Simulation summary

- ZrSe2 (R-3m), on the lattice of SnSe2: DFT-LDA bulk elastic modulus 35 GPa